Calculated properties

C on O's site with added H near the interface of amorphous SiO2 on amorphous InGaZnO4 (2.2 Å into the amorphous InGaZnO4 from interface 2) was studied in DFT-HSE06 (remark: one site in one model; the passivant doesn't stay bonded at the defect; this method missed its lab check), where its isotropic O-17 hyperfine coupling constant of the atom with the largest spin density, charge state +4 equals -23.2 MHz.
O_i near the a-HfO$_{2}$/a-Al$_{2}$O$_{3}$ interface (located 3.2 Å from interface 2 within a-HfO$_{2}$, at q = +2 bonded to 1 Al + 1 Hf + 1 O, at q = -2 bonded to 1 Al + 2 Hf) was studied in DFT-HSE06 (remark: one site in one model; this method missed its lab check), where its isotropic O-17 hyperfine coupling constant of the atom with the largest spin density, charge state -1 equals -47.2 MHz.
V_In + 2 H near the a-HfO$_{2}$/a-In$_{2}$O$_{3}$ interface (0.8 Å from interface 1 on the amorphous In$_{2}$O$_{3}$ side) was studied in DFT-HSE06 (remark: one site in one model; this method missed its lab check), where its isotropic O-17 hyperfine coupling constant of the atom with the largest spin density, charge state +4 equals -50.3 MHz.
Within DFT-HSE06, O_i near the a-Al$_{2}$O$_{3}$/a-SiO$_{2}$ interface (on the a-Al$_{2}$O$_{3}$ side, 0.9 Å from interface 2, bonds to Al: 4 at charge +2, 4 at charge -2) (remark: one site in one model; the defect moves or rebonds away from this site; this method missed its lab check) is found to have an isotropic O-17 hyperfine coupling constant of the atom with the largest spin density, charge state +1 of -55.5 MHz.